First-principles data

formula; symmetry; system; theory; remark; result
wurtzite GaN; #186; P_N–N_i complex, charge +1, C1 symmetry, local vibrational mode: the 5th highest of 6 found about its light atoms, in a phonon gap; r²SCAN; its lab check passed, but had no case like this; "harmonic wavenumber shift Δν for ¹⁵N-for-¹⁴N substitution at the defect's nitrogen atom -1.4 cm^-1; Δω_harm (¹⁴N → ¹⁵N at an N site 1.74 Å from the defect P) -9.0 cm^-1"
Si(100)-(2×1), with one F on each dimer atom; -; etch step CF3(g) → CF3 (on the site's neighbour Si), with none of the surface's bonds parted (the first reaction of CF3• near the Si-Si back bond of (*Si)2(*SiF)SiF), 1.18 nm² cell; transition-state theory on HSE06-D3(BJ)//r2SCAN+rVV10 with a ωB97M-V cluster correction; "r2SCAN+rVV10 missed its lab check on barriers; another bond may react more easily; semilocal DFT tends to lower or remove radicals' barriers"; "common logarithm of the rate in s⁻¹ per empty site for crossing the barrier from the gas at 1 Torr and 25 °C -4.6; common logarithm of the rate in s⁻¹ per empty site for crossing the barrier from the gas at 1 Torr and 250 °C -2.1; common logarithm of the rate in s⁻¹ per empty site for crossing the barrier from the gas at 1 Torr and 600 °C -0.6; log10(k/s⁻¹) for barrier crossing from the adsorbed state at 25 °C 3.6; log10(k/s⁻¹) for barrier crossing from the adsorbed state at 250 °C 7.0"
O interstitial near the amorphous HfO2/amorphous InGa3Zn2O8 interface; -; 0.2 Å into the amorphous InGa3Zn2O8 from interface 1, bonded to 1 Hf + 1 O + 1 Zn at charge 0, bonded to 1 Hf + 1 In + 1 Zn at charge -2; HSE06; "one site in one model; this method missed its lab check"; isotropic part of the 17O hyperfine tensor at the atom with the largest spin, charge state -1 -53.0 MHz
(Ca, Zr) co-substituted perovskite BaTiO3 (2 Ca on Ba sites and 2 Zr on Ti sites per 8 formula units); -; one quasi-random cell, stress-free, space group Cm, pseudocubic axes a ≤ b ≤ c; PBEsol on r2SCAN+rVV10 geometries; "not checked against measurements; its symmetry isn't settled"; "avg. Ti Born effective charge (BEC, aa component) 6.14 e; average Z*bb(Ti) 6.14 e; average c-axis Born charge of titanium 5.09 e; avg. Zr Born effective charge (BEC, aa component) 6.61 e; average Z*bb(Zr) 6.61 e; average c-axis Born charge of zirconium 6.16 e"
baddeleyite-type HfO2; -; Ti_Hf–Y_Hf complex, charge 0, spin 1/2, about C1 symmetry; r2SCAN on HSE06 geometries; a lower, rearranged state exists; "total spin population on the Hf atoms -0.03 electrons; total spin population on the O atoms 1.04 electrons; total spin population on the Ti atoms -0.02 electrons; total spin population on the Y atoms 0.01 electrons"
amorphous In-Zn-O with In:Zn = 1:5; -; "Zn atom (bonded to 4 O; to 5 O without the defect; 2.56 Å from the defect) at an O vacancy holding two H (charge 0; as two H on metals; the missing O was bonded to 4 Zn; nearest metals Zn at 1.7 Å, Zn at 2.0 Å, Zn at 2.1 Å, Zn at 2.6 Å and In at 3.1 Å)"; r²SCAN; "such values missed their lab check; a learned potential made the glass"; "⁶⁷Zn quadrupole coupling constant (C_Q) -25.4 MHz; electric-field-gradient (EFG) asymmetry η 0.69"
gaseous PtO3; -; name: platinum trioxide; binary-encounter-Bethe (BEB) theory on Hartree-Fock orbitals with an ωB97M-V threshold; "not checked against measurements; its ionization threshold is unsure"; "kiz (Maxwellian, Te = 2 eV) 7.5e-17 m³/s; kiz (Maxwellian, Te = 3 eV) 7.6e-16 m³/s"
amorphous In-Ga oxide (In:Ga = 1:5); -; "In atom (bonded to 6 O; 2.55 Å from the defect) at interstitial H (charge -1; as a hydroxyl; nearest metals In at 2.5 Å, Ga at 2.6 Å, Ga at 2.6 Å, In at 3.0 Å and Ga at 3.2 Å)"; LAK on r2SCAN geometries; "such values missed their lab check, which had only other elements; a learned potential made the glass; metals trap two of the electrons, and in HSE06 such forms are almost never as stable as charge +1"; ¹¹⁵In NMR quadrupolar coupling parameter C_Q 176 MHz